Ti-Pd compound Ti5Pd (P4/mmm), +1.6% uniaxial strain along [001] by r²SCAN → mean transverse normal strain -0.614 %
GdPd2Si2 (gadolinium palladium silicide) (I4/mmm), -3% uniaxial strain along [001] by PBEsol → mean transverse normal strain 1.397 %
TiMoTaC3 (titanium molybdenum tantalum carbide) (P3m1), -3% uniaxial strain along [0001] by r²SCAN → mean transverse normal strain 0.822 %
H2Ca2O3 (P-3m1), +1.6% uniaxial strain along [11-20] by r2SCAN+rVV10 → mean transverse normal strain -0.337 %